Calculations on BiO<sub>8</sub>Sb<sub>3</sub> (C2) ((001) in-plane biaxial strain of +1%) with MS1 yield a computed E<sub>gap</sub> of 2.6 eV. With LDA, we obtain for AlGaHf (P-6m2) a computed E<sub>gap</sub> of 0.0 eV. With HSE06, we obtain for cubic perovskite KZnF$_{3}$ a computed E<sub>gap</sub> of 6.3 eV. Calculations on ordered Cd<sub>0.4</sub>Hg<sub>0.6</sub>S<sub>0.6</sub>Se<sub>0.4</sub> (Imm2) with AM05 yield a computed E<sub>gap</sub> of 0.0 eV. With HSEsol+SOC, we obtain for BiNb<sub>2</sub>V (P4/mmm) a computed E<sub>gap</sub> of 0.0 eV. With Hartree-Fock, we obtain for As<sub>2</sub>Li<sub>3</sub>Lu (C2/m) a computed E<sub>gap</sub> of 5.9 eV. With GGA-PBEsol, we obtain for PtAuCuZn (Pmmm) a computed E<sub>gap</sub> of 0.0 eV. With r²SCAN, we obtain for Li<sub>2</sub>MgSSe<sub>3</sub>Si (P1) a computed E<sub>gap</sub> of 3.4 eV. With r2SCAN+rVV10, we obtain for InS<sub>6</sub>Sb<sub>2</sub>Sc (R3m) ((0001) in-plane biaxial strain of +3%) a computed E<sub>gap</sub> of 0.8 eV. With HSE06, we obtain for SrNbF7 (P21/m) a computed E<sub>gap</sub> of 6.9 eV. With M06-SX, we obtain for Cu<sub>2</sub>HfS<sub>3</sub> (P2<sub>1</sub>/m) a computed E<sub>gap</sub> of 1.6 eV. Calculations on PPd<sub>5</sub>Sn (P4/mmm) with HSEsol yield a computed E<sub>gap</sub> of 0.0 eV. Calculations on O<sub>4</sub>Ra<sub>3</sub>Se<sub>2</sub>Sr<sub>3</sub> (P-1) (in the Ra<sub>3</sub>Sr<sub>3</sub>S<sub>2</sub>O<sub>4</sub> lattice) with LC-ωPBE yield a computed E<sub>gap</sub> of 7.7 eV. Calculations on orthorhombic BeN<sub>2</sub>Si ((001) in-plane biaxial strain of +1.6%) with DD-RSH-CAM yield a computed E<sub>gap</sub> of 7.7 eV. With RS-DDH, we obtain for ordered Cd<sub>0.25</sub>Zn<sub>0.75</sub>S<sub>0.625</sub>Se<sub>0.375</sub> (P3m1) a computed E<sub>gap</sub> of 2.0 eV. Calculations on Cs2GeCl2I2 (I4/mmm) with HSE06 yield a computed E<sub>gap</sub> of 2.3 eV. With r²SCAN, we obtain for ordered GeS<sub>0.2</sub>Se<sub>0.6</sub>Te<sub>0.2</sub> (R3m) ((0001) in-plane biaxial strain of +0.5%) a computed E<sub>gap</sub> of 0.4 eV. With r²SCAN, we obtain for Ta2VMo3 (P4/mmm) (on the lattice of Ta2NbMo3) a computed E<sub>gap</sub> of 0.0 eV. With HSE06+D3, we obtain for HfRuIBr5 (Cm) a computed E<sub>gap</sub> of 2.9 eV. Calculations on ordered Ga<sub>0.5</sub>Al<sub>0.5</sub>S (Pnma) with DD-r2SCANH yield a computed E<sub>gap</sub> of 2.2 eV. With HSE12s, we obtain for ordered In<sub>0.2</sub>Ga<sub>0.8</sub>Sb (R3m) (at 3 GPa) a computed E<sub>gap</sub> of 0.8 eV. With HSE06, we obtain for Mg2Hg4Se5S (Cm) (+1.5% biaxial strain in the (100) plane) a computed E<sub>gap</sub> of 1.0 eV. Calculations on O<sub>6</sub>Sc<sub>2</sub>SnZn (R3) (-2% [0001] uniaxial strain) with LDA yield a computed E<sub>gap</sub> of 3.0 eV. Calculations on ordered CaGa<sub>1.5</sub>Al<sub>0.5</sub> (Cm) with r2SCAN-L yield a computed E<sub>gap</sub> of 0.0 eV.